Simulation summary

When Y2Ni2Al (Immm, no. 71) is calculated with r2SCAN meta-GGA, the atomic volume is 19 Å³/atom.
We ran r2SCAN meta-GGA on YZr3Ir2 (Fd-3m) and found that its atomic volume is 22 Å³/atom.